DFT results

## Tl2MnAuBr6 (P1)
r2SCAN+U+rVV10 results
effective valence band density of states (300 K): 6.4e+19 cm⁻³
separation of the two highest valence bands in the VBM spin channel: 0.15 eV
energy separation between the spin-up and spin-down valence-band maxima: 0.06 eV

## Sr2BiNiO6 (I4/m)
r2SCAN+U results
effective valence band density of states (300 K): 1.4e+19 cm⁻³
separation of the two highest valence bands in the VBM spin channel: 0.55 eV
energy separation between the spin-up and spin-down valence-band maxima: 0.64 eV

## rhombohedral CrRbTe2 (No. 160)
r2SCAN+rVV10 results
effective valence band density of states (300 K): 6.1e+19 cm⁻³
separation of the two highest valence bands in the VBM spin channel: 0.00 eV
energy separation between the spin-up and spin-down valence-band maxima: 0.16 eV

## Sr2RhRuO6 (R-3)
r2SCAN results
effective valence band density of states (300 K): 4e+19 cm⁻³
separation of the two highest valence bands in the VBM spin channel: 0.19 eV
energy separation between the spin-up and spin-down valence-band maxima: 0.09 eV